With HSE06+D3, we obtain for HgZnI4 (space group P21/m) a calculated energy gap of 2.5 eV.

Calculations on Si6B2As4O21 (space group P3) with HSE yield a calculated energy gap of 6.1 eV.

Calculations on Ti3Ir2B2 (space group Cmmm) with r²SCAN yield a calculated energy gap of 0.0 eV.

With HSE, we obtain for Zn2AuAlSe4 (space group I-4) a calculated energy gap of 1.6 eV.

With HSE, we obtain for CsZnSb (space group P-6m2) a calculated energy gap of 1.2 eV.

With r²SCAN, we obtain for TlHgInTe4 (space group I-4) a calculated energy gap of 0.5 eV.

Calculations on Tl2AsF5 (space group Fmm2) with DD-RSH-CAM with spin-orbit coupling yield a calculated energy gap of 5.5 eV.

Calculations on Li2MgSe2 (space group P-3m1) with r2SCAN+rVV10 yield a calculated energy gap of 3.5 eV.

Calculations on Rb2SiSb2 (space group Ibam) with HSE yield a calculated energy gap of 1.1 eV.

With HSE, we obtain for La2GeI2 (space group R-3m) a calculated energy gap of 0.7 eV.

Calculations on GeTe3I2 (space group R-3m) with rev-vdW-DF2 yield a calculated energy gap of 0.7 eV.

Calculations on PbBi2S4 (space group R-3m) with HSE yield a calculated energy gap of 1.5 eV.